PBE0-D3(BJ)//ωB97X-D3(BJ) gives the product complex of the gas-phase reaction WF6 + Si(OH)2(OSiH3)2 → W(OSi(OH)(OSiH3)2)F5 + HF (singlet; second reactant: a molecular model of a geminal silanol; surface modeled: silica) (remark: not checked against measurements) a H(298 K) − ΣH(free reactants, 298 K) of -50.8 kJ mol⁻¹. PBE0-D3(BJ)//ωB97X-D3(BJ) predicts that the reactant complex of the gas-phase reaction CoCp(CO) + Si(OH)2(OSiH3)2 → CoH(OSi(OH)(OSiH3)2)Cp(CO) (triplet; second reactant: a molecular model of a geminal silanol; surface modeled: silica) (remark: not checked against measurements) has a H(298 K) − ΣH(free reactants, 298 K) of -40.1 kJ mol⁻¹. ωB97M-V//ωB97X-D3(BJ) predicts that an intermediate in the gas-phase ligand-exchange reaction In(CH3)3 + AlH3 → InH(CH3)2 + AlH2(CH3) (singlet state, after bond formation but before bond cleavage) (remark: not checked against measurements) has a H(298 K) − ΣH(free reactants, 298 K) of -104.9 kJ mol⁻¹. PBE0-D3(BJ)//ωB97X-D3(BJ) gives the reactant complex of the gas-phase ligand exchange RhCl(CO)2 + Al(C2H5)3 → Rh(C2H5)(CO)2 + Al(C2H5)2Cl (singlet) (remark: not checked against measurements) a H(298 K) − ΣH(free reactants, 298 K) of -141.2 kJ mol⁻¹. ωB97M-V//ωB97X-D3(BJ) gives the gas-phase RhCl(CO)2···SiH(CH3)3 adduct formed prior to ligand exchange to RhH(CO)2 and SiCl(CH3)3 (multiplicity = 1) (remark: not checked against measurements) a H(298 K) − ΣH(free reactants, 298 K) of -99.8 kJ mol⁻¹. PBE0-D3(BJ)//ωB97X-D3(BJ) predicts that the post-reaction complex of the gas-phase protolysis ZrF4 + HI → ZrF3I + HF (multiplicity = 1) (remark: not checked against measurements) has a H(298 K) − ΣH(free reactants, 298 K) of -1.4 kJ mol⁻¹. PBE0-D3(BJ)//ωB97X-D3(BJ) predicts that an intermediate of the gas-phase silylation Ir(MeCp)(cod) + SiH4 → Ir(SiH3)(cod) + MeCpH (singlet, whose only reacting bonds are the old Ir-C and the new Ir-Si; MeCpH: 1-methylcyclopentadiene, cod: 1,5-cyclooctadiene) (remark: not checked against measurements) has a H(298 K) − ΣH(free reactants, 298 K) of 32.5 kJ mol⁻¹. r2SCAN-D4//ωB97X-D3(BJ) predicts that the gas-phase H + MoOF4 abstraction product complex before dissociation into MoOF3 and HF (spin-1/2 state) (remark: not checked against measurements) has a H(298 K) − ΣH(free reactants, 298 K) of -142.0 kJ mol⁻¹. r2SCAN-D4//ωB97X-D3(BJ) predicts that the product complex of the gas-phase ligand exchange TaBr5 + AlCl3 → TaBr4Cl + AlBrCl2 (singlet) (remark: not checked against measurements) has a H(298 K) − ΣH(free reactants, 298 K) of -90.5 kJ mol⁻¹. PBE0-D3(BJ)//ωB97X-D3(BJ) gives an intermediate of the gas-phase reaction HfCl4 + SiH3OSiOSiH3 → Hf(SiCl(OSiH3)2)Cl3 (singlet, with both the old and the new bonds; second reactant: a molecular model of a twofold Si, which is a silylene; surface modeled: silica) (remark: not checked against measurements) a H(298 K) − ΣH(free reactants, 298 K) of -97.4 kJ mol⁻¹. ωB97M-V//ωB97X-D3(BJ) predicts that the reactant complex (Mo(CO)5 + Si(OH)2(OSiH3)2 → MoH(OSi(OH)(OSiH3)2)(CO)5, gas phase) (singlet; second reactant: a molecular model of a geminal silanol; surface modeled: silica) (remark: not checked against measurements) has a H(298 K) − ΣH(free reactants, 298 K) of -90.0 kJ mol⁻¹. r2SCAN-D4//ωB97X-D3(BJ) gives the reactant complex of the gas-phase reaction Zr(N(CH3)2)4 + HOSiH2OSiH2OH → Zr(OSiH2OSiH2OH)(N(CH3)2)3 + HN(CH3)2 (singlet; second reactant: a molecular model of a pair of neighbouring silanols; surface modeled: silica) (remark: not checked against measurements) a H(298 K) − ΣH(free reactants, 298 K) of -75.6 kJ mol⁻¹. r2SCAN-D4//ωB97X-D3(BJ) gives the reactant complex of the gas-phase ligand exchange MoI4 + AlH(CH3)2 → MoHI3 + Al(CH3)2I (triplet) (remark: not checked against measurements) a H(298 K) − ΣH(free reactants, 298 K) of -20.6 kJ mol⁻¹. ωB97M-V//ωB97X-D3(BJ) gives the reactant complex of the gas-phase protolysis MoOCl4 + HN(CH3)2 → MoO(N(CH3)2)Cl3 + HCl (multiplicity = 1) (remark: not checked against measurements) a H(298 K) − ΣH(free reactants, 298 K) of -97.9 kJ mol⁻¹. ωB97M-V//ωB97X-D3(BJ) gives an intermediate of the gas-phase ligand exchange NbCl5 + AlH(CH3)2 → NbHCl4 + Al(CH3)2Cl (singlet, with both the old and the new bonds) (remark: not checked against measurements) a H(298 K) − ΣH(free reactants, 298 K) of -138.9 kJ mol⁻¹. ωB97M-V//ωB97X-D3(BJ) gives the gas-phase NbF5 + Al(CH3)2Cl ligand-exchange product complex before dissociation into NbClF4 and Al(CH3)2F (multiplicity = 1) (remark: not checked against measurements) a H(298 K) − ΣH(free reactants, 298 K) of -130.1 kJ mol⁻¹. r2SCAN-D4//ωB97X-D3(BJ) predicts that the reactant complex of the gas-phase abstraction In(CH3)3 + OH → In(CH2)(CH3)2 + H2O (doublet) (remark: not checked against measurements) has a H(298 K) − ΣH(free reactants, 298 K) of -161.4 kJ mol⁻¹. r2SCAN-D4//ωB97X-D3(BJ) predicts that the product complex of the gas-phase reaction Al(CH3CH(CH3)O)(CH3)2 + Si(OCH3)(OSiH3)3 → Al(OSi(OSiH3)3)(CH3)2 + CH3CH(CH3)OCH3 (singlet; second reactant: a molecular model of a methoxy group; surface modeled: silica) (remark: not checked against measurements) has a H(298 K) − ΣH(free reactants, 298 K) of -147.4 kJ mol⁻¹. ωB97M-V//ωB97X-D3(BJ) predicts that an intermediate of the gas-phase reaction RuCp2 + SiF(OSiH3)3 → RuCpF + Si(OSiH3)3(cyclo[CHCHCHCHCH]) (singlet, with both the old and the new bonds; second reactant: a molecular model of a fluoride; surface modeled: silica) (remark: not checked against measurements) has a H(298 K) − ΣH(free reactants, 298 K) of 227.8 kJ mol⁻¹. ωB97M-V//ωB97X-D3(BJ) predicts that the product complex of the gas-phase reaction NH3 + Si(OCH3)(OSiH3)3 → Si(OH)(OSiH3)3 + CH3NH2 (singlet; second reactant: a molecular model of a methoxy group; surface modeled: silica) (remark: not checked against measurements) has a H(298 K) − ΣH(free reactants, 298 K) of -50.8 kJ mol⁻¹. ωB97M-V//ωB97X-D3(BJ) gives an intermediate in the gas-phase ligand-exchange reaction RhCl(PF3)2 + Al(CH3)3 → Rh(CH3)(PF3)2 + Al(CH3)2Cl (singlet state, after bond formation but before bond cleavage) (remark: not checked against measurements) a H(298 K) − ΣH(free reactants, 298 K) of -167.2 kJ mol⁻¹. r2SCAN-D4//ωB97X-D3(BJ) gives the product complex of the gas-phase silylation Cu(Me-amd) + Si2H6 → Cu(SiH3) + SiH3N(C(CH3)(NCH3))(CH3) (singlet; Me-amd: N,N'-dimethylacetamidinate) (remark: not checked against measurements) a H(298 K) − ΣH(free reactants, 298 K) of -206.8 kJ mol⁻¹. PBE0-D3(BJ)//ωB97X-D3(BJ) gives the pre-reaction complex of the gas-phase oxidative addition Co(CO)3 + HCl → CoHCl(CO)3 (spin-1/2 state) (remark: not checked against measurements) a H(298 K) − ΣH(free reactants, 298 K) of -14.7 kJ mol⁻¹. r2SCAN-D4//ωB97X-D3(BJ) predicts that the reactant complex of the gas-phase reaction WCl5 + C6H5OH → W(OC6H5)Cl4 + HCl (doublet; second reactant: a molecular model of a phenolic hydroxyl; surface modeled: an oxidised carbon mask, or a resist) (remark: not checked against measurements; strong spin-orbit coupling is left out) has a H(298 K) − ΣH(free reactants, 298 K) of -52.2 kJ mol⁻¹.